KAs (P2₁2₁2₁), (001)-oriented surface, 11.5-Å-thick slab; HISS (remark: doubtful: it includes the strain energy of another functional's geometry); surface energy: 0.20 J/m2
IrF3 (R-3c), (10-10) surface, 7.1 Å film; r2SCAN+rVV10 (remark: doubtful: it includes the strain energy of another functional's geometry); surface energy: 1.81 J/m2
BiSr₄Te₃ (Pm3̄m); TM; density of states within about 0.4 eV of the Fermi level: 0.533 states/eV per atom
Sn₂SrTe₃ (Immm), (010)-oriented surface, 9.6-Å-thick slab; HSEsol; electron affinity: 3.38 eV
Zr3RuZn2 (P-3m1), Au substituting for Zn, 1 in 12; GGA-PBEsol; substitution energy: -0.40 eV
alpha′-Ag3In (Pm-3m), Sr substituting for Ag, 1 in 24; r2SCAN+SOC; density of states within about 0.4 eV of the Fermi level: 0.326 states/eV per atom
CdGeBr₄ (C2/m), two-dimensional crystal, N = 2 layers; HSE12s; calculated band gap: 3.53 eV
PbFCl-type YOCl, N on the O site, site fraction 1/8; GGA-PBEsol; net spin moment of the cell: 1 μB; largest spin moment on one atom: 0.610 μB
Zn₂AuLa (Cmcm), (001)-oriented surface, 6.8-Å-thick slab; r²SCAN; calculated band gap: 0.00 eV
beta-GaS (P6₃/mmc), Sb on the S site, site fraction 1/16; PET-OMat-S+D3(BJ) (machine-learned potential); substitution energy: 2.59 eV
RuMg₂H₆ (Fm3̄m), (111)-oriented surface, 3.8-Å-thick slab; HSE; calculated smallest direct gap: 4.848 eV
YMg₅Ca₂ (I4/mmm), neutral H interstitial defect, 32 atoms per supercell; LDA; density of states within about 0.4 eV of the Fermi level: 0.624 states/eV per atom
ordered Rb₀.₅K₀.₅IO₃ (Pm), neutral O vacancy (1-fold site), 30-atom simulation cell, with respect to the elemental phases; SCAN+rVV10 (remark: doubtful: it includes the strain energy of another functional's geometry); defect formation energy: 1.92 eV
Mo₃W₄ (R3m), (112̄0)-oriented surface, 6.7-Å-thick slab; r²SCAN; surface energy: 3.40 J/m2
GaBaLiP₂ (C2/m), (001)-oriented surface, 8.3-Å-thick slab; HISS+SOC; electron affinity: 1.91 eV
Sr2RhPt3Si4 (P-4m2), neutral Pt interstitial, 30-atom cell; HSE; density of states within about 0.4 eV of the Fermi level: 0.358 states/eV per atom
GaAg₂ScS₄ (I4̄), Zn on the Ga site, site fraction 1/5; GGA-PBEsol; substitution energy: 1.13 eV
H₂InAsO₅ (P1̄); HSE; calculated widest gap near the Fermi level: 4.422 eV; calculated gap between filled and empty levels: 4.422 eV
Pt₂Ir₇La₃ (C2/m), Hf on the La site (16-fold site), site fraction 1/9; PET-OMat-S (machine-learned potential); substitution energy: 0.12 eV
Y5P4Sb (R-3m), (11-20) surface, 8.0 Å film; GGA-PBEsol; surface energy: 1.46 J/m2
alpha-PbO2-type GeO₂, vanadium on the Ge site, site fraction 1/8; PBEsol+U; net spin moment of the cell: 1 μB; largest spin moment on one atom: 1.002 μB
Co₄FeMn₅ (P4/mmm), (110)-oriented surface, 7.9-Å-thick slab; r²SCAN; net moment: 2.70 μB/atom
Ti3Pd5 (P4/mmm), Cd substituting for Pd (next to 5 Pd and 5 Ti), 10% Cd; mTASK; density of states within about 0.4 eV of the Fermi level: 0.586 states/eV per atom
Ag₃Rh₂Mg₄ (P3̄m1); PET-OMAD-S (machine-learned potential); energy of formation: -0.27 eV/atom